Calculated properties

MACE-MPA-0 (machine-learned potential) run on Ti2Ir2Zn (P4/mbm) finished: bulk modulus = 135 GPa
GGA-PBEsol run on NaIn4I5 (R-3m) finished: bulk modulus = 18 GPa